Simulation summary

barium nitride BaN4 (Pmmn, orthorhombic) by r2SCAN meta-GGA -> formation energy per atom -0.33 eV atom⁻¹
lutetium bismuth molybdenum oxide Lu7BiMo4O24 (C2, monoclinic) by r²SCAN+U -> formation energy per atom -2.95 eV atom⁻¹